First-principles data

## rhombohedral Ag4 Al2 Mg1 (R-3m)
r2SCAN meta-GGA results
ratio of absorption cross-section to particle volume for a small sphere suspended in water at wavelengths of 400 to 700 nm: 15 μm²/μm³
ratio of absorption cross-section to particle volume for a small sphere suspended in water at wavelengths of 700 to 1350 nm: 3.2 μm²/μm³

## orthorhombic Ge1 Pt1 Yb1 (Pnma)
r2SCAN meta-GGA results
ratio of absorption cross-section to particle volume for a small sphere suspended in water at wavelengths of 400 to 700 nm: 20 μm²/μm³
ratio of absorption cross-section to particle volume for a small sphere suspended in water at wavelengths of 700 to 1350 nm: 7.4 μm²/μm³

## cubic In1 Ru4 Sb12 (Im-3)
r2SCAN meta-GGA results
ratio of absorption cross-section to particle volume for a small sphere suspended in water at wavelengths of 400 to 700 nm: 6.2 μm²/μm³
ratio of absorption cross-section to particle volume for a small sphere suspended in water at wavelengths of 700 to 1350 nm: 4.5 μm²/μm³

## tetragonal Ba3 Cu1 (P4/mmm)
r2SCAN meta-GGA results
ratio of absorption cross-section to particle volume for a small sphere suspended in water at wavelengths of 400 to 700 nm: 36 μm²/μm³
ratio of absorption cross-section to particle volume for a small sphere suspended in water at wavelengths of 700 to 1350 nm: 9.9 μm²/μm³